Compound, Case, Method, Remark, Transition-state H–Cl distance (reacting atoms) [Å], Transition-state Mo–O distance (reacting atoms) [Å], Transition-state O–H distance (reacting atoms) [Å], Transition-state Mo–Cl distance (reacting atoms) [Å]
amorphous Al2O3 with 7.2 OH per nm², "reaction O-H* + MoO2Cl2 → O-MoO2Cl* + HCl at a full inhibitor layer of octylphosphonic acid (bound by OctPO3H2 → OctPO3H2*; 4.5 per nm²), 1.11 nm² cell", r²SCAN+rVV10, an unconfirmed saddle; one patch of a glass that a learned potential made; the reference layer relaxed to a lower form; the slab has a lower form, 1.42, 2.25, 1.43, 3.14
"hydroxylated monoclinic HfO2(-111), with 2.3 terminal OH and 2.3 bridging OH per nm²", "reaction O-H* + MoO2Cl2 → O-MoO2Cl* + HCl at a full inhibitor layer of (dimethylamino)trimethylsilane (bound by SiMe3(NMe2) + H* → SiC3H9* + C2H7N; 3.1 per nm²), less one molecule per cell,, 1.31 nm² cell", r²SCAN+rVV10, the reference layer relaxed to a lower form, 1.40, 2.10, 1.44, 3.38